When the etch step (*Si)SiBr3 → *SiBr + SiBr2(g) (SiBr2 leaving; once the site has reacted with 2 HBr) on (2×1)-reconstructed Si(100) surface with each dimer atom capped by a single H (cell area 1.18 nm²) is calculated with r²SCAN+rVV10 (remark: may include the relief of strain in an etched pit), the zero-point correction to the reaction energy (to the separated products) is -0.05 eV. When the aqueous equilibrium [Ta(O2)(OH)4(H2O)]⁻ + H2O2 ⇌ [Ta(O2)2(OH)2(H2O)]⁻ + 2 H2O (ligand, in any protonation state: peroxide) is calculated with PBE0-D3(BJ)/SMD//B3LYP-D4 with 12 explicit outer waters (remark: not checked against measurements, and ωB97M-V/SMD's mean absolute error on binding constants is 1.8 log units), the log10 of the equilibrium constant at 25 °C is 6.6. We ran ωB97M-V/SMD//B3LYP-D4 on the first transition state in the aqueous cleavage of the Si-B bond of SiH2(OH)-BH3⁻ (a cluster model of boron-doped silicon) by OH⁻ (3 further explicit waters, etchant at 1 mol/L, direct path with no adduct; at this point: H transfer) (remark: continuum solvation is poor at so high a charge) and found that its Si-B Wiberg bond order (bond to the leaving group) is 0.87, its intrinsic atomic orbital charge on the central Si is 1.01 e and its intrinsic atomic orbital charge on the leaving B is -0.64 e. We ran r²SCAN+rVV10 on the etch step (*NH)2(*O)Si(OH) + HF(g) → (*NH)(*O)SiF(OH) + *NH2 (HF breaking the Si-N back bond) on non-crystalline Si2N2O with functional groups at areal densities of 1.7 nm⁻² (NH2), 3.4 nm⁻² (OH) and 3.4 nm⁻² (NH) (Si site with initial bond lengths Si-O 1.62, 1.66 Å and Si-N 1.70, 1.73 Å, breaking the 1.73 Å bond, 1.18 nm² cell) (remark: its edge-sharing tetrahedra may be unusually reactive; one patch of a glass that a learned potential made; one site of one small amorphous model; the surface is metastable, as it has a lower form) and found that its zero-point correction to the reaction energy (from the separated reactants to the product) is 0.10 eV. When the H_i–H_i complex in rutile (TiO2) (charge +2, C1 symmetry, local vibrational mode: the 3rd highest of 4, a bend or wag of H across its bond to O) is calculated with r²SCAN (remark: the perfect host has unstable modes in r2SCAN), the share of the mode's kinetic energy (on one of the defect's two H) is 0.93, the share of the mode's kinetic energy (on an O 0.98 Å from the defect's H) is 0.03 and the angle of the motion from the c axis (for one of the defect's two H) is 89 degrees. We ran transition-state theory on optB88-vdW//r²SCAN+rVV10 on the reaction N-H* + TiI4 → N-TiI3* + HI on a-Si3N4 surface bearing 4.3 NH2 groups and 4.3 NH groups per nm² (A = 1.16 nm², P = 10 Pa) (remark: r2SCAN+rVV10 missed its lab check on sticking probabilities; its edge-sharing tetrahedra may be unusually reactive; one patch of a glass that a learned potential made; other bonds change too; the adsorbed by-product has given its proton to another atom; the slab has a lower form) and found that its log10 of the net rate per site in s⁻¹, ignoring competing reactions (150 °C) is 4.0, its log10 of the net rate per site in s⁻¹, ignoring competing reactions (250 °C) is 3.8, its log10 of the net rate per site in s⁻¹, ignoring competing reactions (350 °C) is 3.1 and its log10 of the net rate per site in s⁻¹, ignoring competing reactions (450 °C) is 2.4. We ran transition-state theory on r²SCAN+rVV10 on the reaction SiMe3(NMe2) → SiMe3* + NMe2* (SiMe3(NMe2) = (dimethylamino)trimethylsilane) on clean Cu(111) (A = 0.88 nm², P = 10 Pa) (remark: this method missed its lab check on sticking probabilities; the product can fall back, so it assumes a further step that takes 1 s; with estimated vibrations) and found that its log10 of the net rate per site in s⁻¹, ignoring competing reactions (150 °C) is -10.8, its log10 of the net rate per site in s⁻¹, ignoring competing reactions (250 °C) is -9.1, its log10 of the net rate per site in s⁻¹, ignoring competing reactions (350 °C) is -9.4 and its log10 of the net rate per site in s⁻¹, ignoring competing reactions (450 °C) is -9.9. We ran r²SCAN on HfO2, polar orthorhombic phase (Pca21) (in-plane cell vectors of the polar phase's (111) plane scaled by +3% biaxial strain, own orientation of lowest energy) (remark: not checked against measurements) and found that its energy relative to the polar Pca21 film is 0.0 meV per formula unit. We ran r²SCAN on Ni on Zn's site in zinc-blende ZnSe [F-43m] (net spin 2 μB at charge 0 and 1 μB at charge -1) and found that its mass-weighted displacement ΔQ between the charge states (0/-1) is 2.38 amu^½ Å and its largest displacement of an atom between the charge states (0/-1) is 0.11 Å. When the gas-phase reaction SnCl3(NiPr2) → SnCl3(NHiPr) + propene is calculated with transition-state theory on ωB97M(2)//PBE0-D3(BJ) (remark: not checked against measurements), the log10 of the high-pressure rate constant in s⁻¹ (200 °C) is -18.2, the log10 of the high-pressure rate constant in s⁻¹ (300 °C) is -12.7 and the log10 of the high-pressure rate constant in s⁻¹ (400 °C) is -8.8. When wurtzite Al0.83Sc0.17N with 33.3% Ga on the cation sublattice (stress-free, Al24Ga16Sc8N48 SQS supercell, one configuration) is calculated with r²SCAN, the lattice constant a is 3.203 Å and the lattice constant c is 5.101 Å. We ran rev-vdW-DF2//r²SCAN+rVV10 on the removal of one surface atom as GeCl4(g) on initially clean Ge(100)-p(2×2) with buckled dimers after adsorption of 12.5 Cl atoms per nm² (1.28 nm² supercell) (remark: not checked against measurements; a rebuilt layer, which a real surface needn't reach; an upper bound) and found that its removal energy (at the easiest site found, with any ligands taken from the surface) is 1.78 eV. When the point defect Ni_i in 3R-MoS2 [R3m] is calculated with r²SCAN+rVV10 with HSE06 band edges (remark: a lower state may be missing), the zero phonon line (electron capture at charge +1) is 1.25 eV, the relaxation energy (electron capture at charge +1) is 0.03 eV and the emission width at 300 K (electron capture at charge +1) is 0.09 eV. We ran harmonic transition-state theory on r²SCAN+rVV10//rev-vdW-DF2 on NiAl(110), Al/Ni-terminated: cyclo[CCHCHCHCH]* → cyclo[CCCHCHCH]* + H* (remark: the same calculation in rev-vdW-DF2 missed its lab check on barriers) and found that its log10 of the forward rate constant in s⁻¹ (200 °C) is 6.7, its log10 of the forward rate constant in s⁻¹ (300 °C) is 7.9, its log10 of the forward rate constant in s⁻¹ (400 °C) is 8.7 and its log10 of the backward rate constant in s⁻¹ (300 °C, per site at unit coverages) is 6.6. We ran LAK + Landauer transport on the Σ41 (540)[001] symmetric tilt grain boundary in rock-salt TiN (remark: the same calculation in r2SCAN missed its lab check on pure metals' clean boundaries; a lower structure may exist) and found that its specific resistance is 0.636 fΩ m², its mean electron reflection probability is 44.5 % and its Landauer conductance per area is 0.6993 ×10¹⁵ S/m². When gaseous PhNO2 (name: nitrobenzene) is calculated with r²SCAN-D4//ωB97X-D3(BJ) (remark: not checked against measurements), the vertical electron affinity is 0.76 eV and the anion vertical detachment energy is 1.38 eV. We ran LDA on perovskite SrTiO3 with 4 Ba for Sr in 8 formula units (one quasi-random cell, (001) film clamped to the lattice of SrVO3, space group P42mc, pseudocubic axes a ≤ b) (remark: not checked against measurements; for one orientation of the dopants; omits the quantum motion that keeps real SrTiO3 non-polar; includes local shifts around the defects) and found that its mean polar displacement of Ti along a is 0.000 Å, its mean polar displacement of Ti along b is 0.000 Å and its mean polar displacement of Ti along c is 0.225 Å. We ran rev-vdW-DF2 on H2 dissociation (H2* → 2 H*) on Ir(111) with 5.8 preadsorbed CO per nm² (supercell area of 1.03 nm²) (remark: this method missed its lab check on clean surfaces' barriers; the saddle is mainly another motion than the bond's breaking) and found that its activation barrier from the adsorbed reactant is 0.13 eV, its reverse activation barrier from the separately adsorbed products is 0.88 eV and its energy of the transition state relative to the gas-phase reactant is 0.05 eV. We ran r²SCAN+rVV10 on a substrate-free alpha-Al2O3 film (R-3c corundum) with (10-10) orientation and 12 layers of cations (top and bottom surfaces each with 2 H2O added per 62 Å², Miller indices of the 4.8 × 4.8 × 13.0 Å cell) (remark: not checked against measurements) and found that its energy relative to the bulk α (corundum, R-3c) phase and free H2O at 0 K is 232.7 meV per cation. We ran DD-PBE0 on N_O in amorphous In-Zn oxide (In:Zn = 1:5) (Fermi level at the conduction-band minimum, relative to ½N2 and ½O2) (remark: a learned potential made the glass; not checked against measurements, and a related check on crystals missed; a single hole may be bound too weakly) and found that its standard deviation over sites of the formation energy (charge 0) is 0.13 eV. We ran RPBE//rev-vdW-DF2 on Ru(Me-amd)2(CO)2 adsorbed on Ru(0001) precovered with 12.6 Si per nm² (1.59 nm² cell, Me-amd: N,N'-dimethylacetamidinate) (remark: the same calculation in rev-vdW-DF2 missed its lab check on clean surfaces; the surface itself rearranges; an adsorbed state may be short-lived; the layer has a lower arrangement that the search missed; the search may have missed a lower arrangement of the layer) and found that its adsorption energy (negative if bound) is 0.45 eV. We ran LAK on r²SCAN geometries on an O atom (bonded to 1 In and 3 Zn; 3.02 Å from the defect) at interstitial H (charge -1; as H on metal; nearest metals Ga at 1.6 Å, In at 2.5 Å, In at 2.5 Å, Zn at 2.6 Å and Ga at 2.6 Å) in low-density non-crystalline InGaZnO4 (mass density 5.53 g/cm³) (remark: such values missed their lab check; a learned potential made the glass; usually not the lowest form at this charge) and found that its quadrupole coupling C_Q of ¹⁷O is 2.44 MHz. We ran HSE on Cl_O in amorphous Ga-Zn oxide (Ga:Zn = 1:1) (O site with bonds to Ga (1.83, 1.88 Å) and Zn (1.99 Å) before defect formation, ε_F at the CBM, μ = ½E(Cl2) and ½E(O2)) (remark: a learned potential made the glass; not checked against measurements; one site in one model) and found that its formation energy (charge -1) is 2.79 eV. When a lone Pb adatom on suspended monolayer graphene with a Stone-Wales defect is calculated with r²SCAN+rVV10 (remark: this method missed its lab check), the binding energy (at its deepest site, against the free atom, positive if bound) is 1.02 eV, the energy relative to the free atom (at the transition state for passing through) is 7.35 eV, the energy relative to bulk Pb (at its deepest site) is 2.08 eV, the energy relative to bulk Pb (at the transition state for passing through) is 10.45 eV, the energy relative to an adatom on the pristine sheet (at its deepest site) is -0.55 eV and the energy relative to an adatom on the pristine sheet (at the transition state for passing through) is 7.82 eV. When the gas-phase F-loss channel [ZnF(NH2)]⁺ → [Zn(NH2)]⁺ + F is calculated with ωB97M-V//ωB97X-D3(BJ) (remark: not checked against measurements), the dissociation energy at 0 K is 3.76 eV. We ran CCSD(T)//ωB97X-D3(BJ) on gaseous CHF2O (name: difluoromethoxy radical) and found that its adiabatic electron affinity is 3.73 eV. We ran r²SCAN+rVV10 on an M-phase (P21/c) ZrO2 (001) film with 6 layers of metal ions and vacuum on both sides (under -3% biaxial strain, clean surfaces) (remark: not checked against measurements) and found that its effective coordination number in cation layer 1 (counted from the surface, mean of both faces) is 4.8, its effective coordination number in cation layer 2 (counted from the surface, mean of both faces) is 6.0 and its effective coordination number in cation layer 3 (counted from the surface, mean of both faces) is 6.3. When the point defect Al_In in InSb-I is calculated with DD-RSH-CAM (remark: this method missed its lab check), the only stable charge is 0.00 e. We ran PBE0-D3(BJ) on the gas-phase reaction NBr2 → NBr + Br and found that its N-Br distance to the leaving ligand in the reactant is 1.841 Å, its total Wiberg-Mayer bond order to the leaving ligand is 1.19, its relaxed force constant of the bond that breaks is 262 N/m, its Bader charge on the leaving ligand in the reactant is 0.21 e and its electronic dissociation energy to unrelaxed fragments is 179 kJ/mol. When the point defect Ga_Ag in face-centered cubic Ag is calculated with GGA-PBEsol (remark: this method missed its lab check), the isotropic principal value of the elastic dipole (positive if it expands the crystal) is -0.6 eV. When a vacancy of P in zinc-blende GaP [F-43m] (charge 0, spin 1/2, about Cs symmetry, nucleus: Ga with 3 P at 2.35 to 2.41 Å, with the most spin, mean of 2 alike) is calculated with PBEsol on HSE06 geometries (remark: this charge is never the stable one; the isotropic part lacks core polarization), the isotropic ⁶⁹Ga hyperfine coupling a is 561 MHz and the axial ⁶⁹Ga hyperfine coupling b (A∥ = a + 2b) is 26.8 MHz. We ran r²SCAN+rVV10 on wurtzite ZnO with 66.7% Mg on the cation sublattice ((0001)-oriented film at 0% biaxial strain, single Mg32Zn16O48 special quasirandom structure) (remark: this method missed its lab check) and found that its optical permittivity perpendicular to c is 3.18 and its optical permittivity along c is 3.25.